* VBa3O5 (#130): r²SCAN+U dE_g/dP -12.1 meV/GPa, calculated slope of Eg versus the natural logarithm of volume 0.77 eV, calculated hydrostatic deformation potential of the lowest direct gap (dE/d ln V) 0.78 eV, relative change in magnetic moment per unit volumetric strain, (dM/M)/(dV/V) 0.07, incompressibility K 63.9 GPa